First-principles data

- Ag₄Cu, film, in (001) orientation,, around 9 Å thick, {111} surface in the parent cubic setting, substitutional Au on the outermost Ag sites: PBEsol theoretical energy band gap 0.00 eV
- BaCa₂MgSn₂O₈ (P3̄): r²SCAN theoretical energy band gap 3.23 eV
- Sr₂PdAg₃Ga₄ (P4̄m2): r2SCAN+SOC theoretical energy band gap 0.00 eV
- BaSrRh₆Zn₄ (P6/mmm): HSE06 theoretical energy band gap 0.00 eV
- (110) Mg₂CdN₂ surface (I4/mmm), film 8.8 angstroms in thickness: HSE03 theoretical energy band gap 1.12 eV
- (010) Sr₂CaAu surface (Pnma), film 10.3 angstroms in thickness: HSE12s theoretical energy band gap 0.00 eV
- CoPd₂Ge₅Sb₃ (P1): PBEsol theoretical energy band gap 0.00 eV
- RbKBrI (P4/mmm), (110) surface, 13.8 Å film: PBEsol theoretical energy band gap 4.05 eV
- (100) Ca₂Pt₂Ge surface (Fdd2), film 7.3 angstroms in thickness: optB88-vdW theoretical energy band gap 0.00 eV
- VSe₂ (P6̄m2), 2D slab, layer number N = 1: HSE06+D3 theoretical energy band gap 0.81 eV
- AgIn4 (I4/mmm), (110) surface, 4.6 Å film: SCAN+rVV10 theoretical energy band gap 0.00 eV
- MgScGaSe₄ (P222): WC theoretical energy band gap 1.08 eV
- IrPTe (Pmn21), (010) surface, 14.7 Å film: HSE06 theoretical energy band gap 0.00 eV
- MgTi2Nb (P4/mmm): HSE06 theoretical energy band gap 0.00 eV
- Cr3Si4 (I4/mmm), (110) surface, 8.5 Å film: HSE06 theoretical energy band gap 0.00 eV
- (100) MgCuZn₂Se₄ surface (I4̄2m), film 8.4 angstroms in thickness: HSE06 theoretical energy band gap 0.00 eV
- (100) TiAgAl₂ surface (I4̄m2), film 3.9 angstroms in thickness: HSE06 theoretical energy band gap 0.00 eV
- (001) Mg₃IrCu surface (Cmcm), film 8.9 angstroms in thickness: HSE06 theoretical energy band gap 0.00 eV
- Y₂GeCl₂ (R3̄m), 2D slab, layer number N = 1: LDA (remark: doubtful: the gap is so narrow that the bands may be crossed or inverted) theoretical energy band gap 0.08 eV
- (101) ScZrTe surface (P4/nmm), film 10.9 angstroms in thickness: HSE06 theoretical energy band gap 0.00 eV
- NbWSSe₃ (Pmn2₁), 2D slab, 2L: optB88-vdW theoretical energy band gap 0.00 eV
- (112̄0) InBP₂ surface (R3m), film 9.1 angstroms in thickness: HISS theoretical energy band gap 1.38 eV
- (100) Ba₃Pd₇In₂ surface (C2/m), film 14.0 angstroms in thickness: PBEsol theoretical energy band gap 0.00 eV
- Co2PtPdSi2 (P-4m2): HSE06 theoretical energy band gap 0.00 eV